compound, space group, functional, result
Ca2 S5 Sn2, "Cmc2_1, No. 36", r2SCAN+rVV10, E_above_hull 108 meV per atom; cohesive energy (E_coh) 4.26 eV/atom; mass density 3.51 g/cc; formation energy with SOC -1.284 eV/atom
C8H7NdO9, "P-1, No. 2", r2SCAN+rVV10 shifted to the HSE06 gap, zero-frequency electronic refractive index 1.68; high-frequency relative permittivity 2.82; refractive index at 589 nm 1.70; long-wavelength Δn 0.114; birefringence at 589 nm 0.120; Abbe's number 55
As2 Co1 La1 Ni1, "P4/nmm, No. 129", DFT-r2SCAN, absolute value of the nuclear quadrupole coupling constant of cobalt 45.7 MHz; highest NQR transition frequency for Co 9.79 MHz; electric field gradient V_zz at Ni -1.19 ×10²¹ V/m²; EFG asymmetry (Ni) 0.00; absolute value of the nuclear quadrupole coupling constant of nickel 4.66 MHz; highest NQR transition frequency for Ni 2.33 MHz
B6 Ca1 Ir12, "R-3m, No. 166", DFT-r2SCAN, unscreened Drude plasma energy 2.92 eV; minimum unscreened plasma energy over polarizations 2.79 eV; first (lowest) plasmon energy 16.45 eV; solar absorptance of an opaque sample 42 %; luminous transmittance of a 10 nm thick film 17 %; width of the hyperbolic frequency range 0.00 eV
Ba3PrRhO6, R-3c, DFT-r2SCAN, formation enthalpy -2.66 eV/atom
C11H14Cl3NO3, "P2_1, No. 4", r2SCAN+rVV10, mean net atomic charge of C from Bader analysis 0.25 e; mean net atomic charge of H from Bader analysis 0.19 e; mean net atomic charge of O from Bader analysis -1.24 e; mean net atomic charge of N from Bader analysis -1.18 e; mean net atomic charge of Cl from Bader analysis -0.19 e
Co1 O3 P1 Sc1 Sr2, "P4/nmm, No. 129", DFT-r2SCAN, nearest-neighbour bond length d(Sc–O) 1.99 Å; nearest-neighbour bond length d(Co–P) 2.25 Å; nearest-neighbour bond length d(Sr–O) 2.42 Å
KInGe, P4/nmm, DFT-r2SCAN, wavelength of the reflectance dip 440 nm; reflectivity at the dip wavelength 39 %
NaCr3V2Se8, C2/m, r2SCAN shifted to the HSE06 gap, "calculated absorption onset energy minus bandgap 0.18 eV; direct absorption onset at α = 10 μm⁻¹ 1.27 eV; direct contribution to the absorption coefficient at 589 nm 23 per μm; ideal solar cell efficiency η (thickness L = 0.5 μm, direct absorption) 13.3 %"
Ni2Pt, P-1, DFT-r2SCAN, g(E_F) 1.16 per eV per atom
Ta2NbFe9, R-3m, DFT-r2SCAN, modulus of rigidity (G) 81.1 GPa; modulus of elasticity in tension 212 GPa; Poisson's ratio 0.31; mass density 10.1 g/cc; K 181 GPa; universal anisotropy index A^U 0.22
C20H16Cl4, "P-1, No. 2", r2SCAN+rVV10, calculated minimum direct band gap 3.98 eV
In1 La8 Ru2, "C2/m, No. 12", DFT-r2SCAN, volume 31.8 Å³ per atom
Hg1 K2 Np1 O6, "C2/m, No. 12", DFT-HSE06, calculated minimum direct band gap 1.10 eV
Al1 Ba1 Mg1 Zn2, "I-4m2, No. 119", DFT-r2SCAN, ratio of absorption cross-section to particle volume for a small sphere suspended in water at wavelengths of 400 to 700 nm 17 μm²/μm³; ratio of absorption cross-section to particle volume for a small sphere suspended in water at wavelengths of 700 to 1350 nm 5.8 μm²/μm³
ZnWO4, C2/c, r2SCAN+rVV10, Pugh ratio (K/G) 1.62; longitudinal speed of sound 4.09 km s⁻¹; transverse acoustic velocity 2.38 km s⁻¹; average sound velocity 2.64 km s⁻¹; θ_Debye 346 K; minimum lattice thermal conductivity 0.95 W/mK
Pu2 S5 U1, "Pnma, No. 62", DFT-r2SCAN, density of states at the Fermi level with spin-orbit coupling 0.50 per eV per atom
Br6 K1 Mn2 Rb1, "C2/c, No. 15", r2SCAN+U+rVV10, nearest-neighbour bond length d(Mn–Br) 2.46 Å; nearest-neighbour bond length d(K–Br) 3.14 Å; nearest-neighbour bond length d(Rb–Br) 3.45 Å
Al2 Co3 Ir2 Ti1, "P-4m2, No. 115", DFT-r2SCAN, interband ε_2 averaged over 800–2500 nm 19
Ba2 Ir1 Ru1 Si2, "P-4m2, No. 115", r2SCAN+rVV10, number of 3p electrons per silicon atom in filled states 3.1; E_F-referenced center of mass of the occupied Si 3p partial DOS -3.10 eV
AcAg2InF8, P2/m, DFT-r2SCAN, E_above_hull 86 meV per atom; cohesive energy (E_coh) 4.34 eV/atom; mass density 6.40 g/cc; formation energy with SOC -2.774 eV/atom
Co3 Ni1, "P6_3/mmc, No. 194", DFT-r2SCAN, ε_2^inter(3 eV) 15; ε_2^inter(5 eV) 4.2
Ir1 Pd1 Y2, "P4/mmm, No. 123", DFT-r2SCAN, density of states at the Fermi level with spin-orbit coupling 0.64 per eV per atom
I1 S1 Y1, "Pmmn, No. 59", DFT-HSE06, calculated minimum direct band gap 3.55 eV; calculated E_g (with SOC) 3.36 eV; calculated minimum vertical band gap in the presence of SOC 3.36 eV